Simulation summary

According to RPBE, the (110) face of WGeSi (space group #107) (film 9.3 angstroms in thickness) has a calculated band gap of 0.00 eV.